| Formula | Case | Method | Effective coordination number of oxygen | Average bond length of O [Å] |
|---|---|---|---|---|
| Sr-doped, O-deficient tetragonal Hf0.5Zr0.5O2 (P42/nmc) with Sr on 3.12% of cation sites and compensating vacancies on 1.56% of O sites | clamped to the polar phase's (001) plane at -3% biaxial strain, in its own lowest orientation, one quasi-random Zr16Hf15SrO63 cell | r2SCAN+rVV10 | 3.3 | 2.127 |